{"formula": "bixbyite In2O3", "sg": "Ia-3, cubic", "case": "carbon-on-oxygen substitution (CO), charge +3, spin 1/2, about C1 symmetry, nucleus: In with 5 O at 2.09 to 2.18 Å, 4.19 Å from the atom with the most spin", "xc": "r2SCAN on HSE06 geometries", "remark": "this charge is never the stable one", "¹¹⁵In nuclear quadrupole coupling constant [MHz]": 306, "atomic spin population (Voronoi partitioning) [electrons]": 0.015}